Q: What does DFT-r2SCAN give for the tungsten manganese boride WMn$_2$B$_4$ (Immm, orthorhombic)?
A: The G is 210 GPa and the Young's modulus (Y) is 503 GPa.

Task: estimate the DFT-HSE06 result for ordered GeTe$_{0.5}$S$_{0.5}$ (Pmc2$_1$, orthorhombic).
Answer: calculated minimum direct energy gap 1.19 eV

Task: estimate the DFT-HSE06 result for GeO$_{72}$Sr$_{11}$V$_{24}$ (Pm, monoclinic).
Answer: calculated energy gap 2.8 eV

Q: What does DFT-r2SCAN give for Ag$_{16}$Cu$_8$O$_{32}$OsP$_7$ (P1, triclinic)?
A: The calculated energy gap is 0.4 eV.

Task: estimate the r²SCAN+rVV10 result for the titanium telluride TiTe$_5$ (Cmcm, orthorhombic).
Answer: energy of exfoliation 17.5 meV/Å^2

Task: estimate the RPBE result for the (001) surface of Pt2CuH2 (I4/mmm).
Answer: adsorption energy of atomic hydrogen at the GGA-RPBE level -0.35 eV

Q: What does DFT-r2SCAN give for ordered Sn$_{0.5}$Si$_{0.5}$S$_2$ (I-4, tetragonal)?
A: The formation energy is -0.6 eV/atom.

Q: What does DFT-r2SCAN give for the gold scandium hafnium nitride AuSc$_7$Hf$_{16}$N$_{16}$ (Fmmm, orthorhombic)?
A: The ρ is 10.56 g/cc, the decomposition energy (negative if stable) is 262 meV per atom, the cohesion energy is 6.73 eV/atom and the density of states at the Fermi level is 0.43 per eV per atom.